First-principles data

a-Al$_2$O$_3$–crystalline IrW interface, with 2 O/nm² at the interface by r²SCAN (remark: a learned potential made the glass) => work function of the parted electrode 5.380 eV, unrelaxed work of separation 2.551 J/m²
TiAl(101)–Al-terminated LiAlO$_2$(101) (γ-LiAlO2 type) interface by r2SCAN+rVV10 => spacing 1.90 Å